First-principles data

MgMnSi (P4/nmm, tetragonal) by r2SCAN → average DOS within approximately ±0.2 eV of the Fermi level 0.517 states/eV per atom, spin polarization near the Fermi level -22.78 %, highest spin magnetic moment among all atomic sites 2.620 Bohr magnetons
FeNiAs (P$\bar{6}$2m, hexagonal) by TPSS (remark: not the ground state) → average DOS within approximately ±0.2 eV of the Fermi level 0.851 states/eV per atom, spin polarization near the Fermi level -36.29 %, highest spin magnetic moment among all atomic sites 2.097 Bohr magnetons
LaIr$_{2}$In$_{2}$ (I4/mmm, tetragonal) by PBEsol → average DOS within approximately ±0.2 eV of the Fermi level 0.544 states/eV per atom, elastic stiffness coefficient c$_{11}$ 126.8 GPa, elastic stiffness coefficient c$_{12}$ 108.5 GPa, elastic stiffness coefficient c$_{13}$ 100.3 GPa, elastic stiffness coefficient c$_{33}$ 170.6 GPa, elastic stiffness coefficient c$_{44}$ -1.29 GPa
PbHgSeTe (P2/m, monoclinic) by r2SCAN → average DOS within approximately ±0.2 eV of the Fermi level 0.227 states/eV per atom
La$_{3}$HfN$_{2}$ (I4/mmm, tetragonal) by r2SCAN → average DOS within approximately ±0.2 eV of the Fermi level 0.866 states/eV per atom
YAlSi$_{2}$ (P$\bar{3}$m1, trigonal) by PBEsol → average DOS within approximately ±0.2 eV of the Fermi level 0.275 states/eV per atom
hafnium monosilicide (HfSi) (Cmmm, orthorhombic) by r2SCAN → average DOS within approximately ±0.2 eV of the Fermi level 0.423 states/eV per atom, ⟨v$_{F}$⟩ 5.424 10⁵ m/s
cubic SrVO$_{3}$, uniaxial strain ε = +1.5% along [110] by PBEsol → average DOS within approximately ±0.2 eV of the Fermi level 0.321 states/eV per atom, spin polarization near the Fermi level 10.53 %, strain-induced change in total energy 2.151 meV atom⁻¹, stress along the uniaxial loading direction (positive for tension) 4.309 GPa
Mn$_{5}$In (Cmmm, orthorhombic), uniaxial strain ε = +1% along [010] by r2SCAN (remark: doubtful: it relaxed to a cell whose proportions differ from the given one's by over 8%) → average DOS within approximately ±0.2 eV of the Fermi level 0.518 states/eV per atom, spin polarization near the Fermi level -25.67 %, highest spin magnetic moment among all atomic sites 4.083 Bohr magnetons, strain-induced change in total energy 0.252 meV atom⁻¹, stress along the uniaxial loading direction (positive for tension) 0.490 GPa
LuAsSb (P4/nmm, tetragonal), lattice fixed to that of CeAsSb by LDA (remark: doubtful) → average DOS within approximately ±0.2 eV of the Fermi level 0.649 states/eV per atom
1T-niobium disulfide, uniaxial strain ε = -0.5% along [0001] by GFN1-xTB (tight binding) (remark: doubtful: it relaxed to a cell whose proportions differ from the given one's by over 8%) → average DOS within approximately ±0.2 eV of the Fermi level 1.119 states/eV per atom, ⟨v$_{F}$⟩ 2.050 10⁵ m/s, strain-induced change in total energy 0.336 meV atom⁻¹, stress along the uniaxial loading direction (positive for tension) -0.869 GPa
PtCu2Te6 (P-31m) by r2SCAN → average DOS within approximately ±0.2 eV of the Fermi level 0.449 states/eV per atom